Computed values

[TASK] C_Si + F near the 4H-SiC/SiO2 interface (polar faces), in the 4H-SiC, 5.8 Å away from interface 1 with SiO2, Si face (0001) (remark: one site in one model; includes a wider rearrangement of the stack; the same calculation in HSE06 missed its lab check): position of the +3/+1 charge transition level relative to the valence-band maximum of 4H-SiC = 0.66 eV